First-principles data

compound & case & functional & remark & harmonic frequency [cm^-1] \\
\hline
a-InGaZnO$_4$ surface at a coverage of 6.9 OH/nm² & band of the Si-H stretch of SiH2 bonded to two O (the higher in wavenumber of 2 such; one mode per cell) at the reacting site after the step O-H* + O-SiH2(NHtBu)* → (O)2SiH2* + tBuNH2 (earlier: SiH2(NHtBu)2 binds at O-H and loses NHtBu as tBuNH2), 1.2 nm² cell & DFT (PBEsol) & such values missed their lab check in r2SCAN+rVV10; one small patch, and a learned potential made the glass; the product may have lower forms & 2142 \\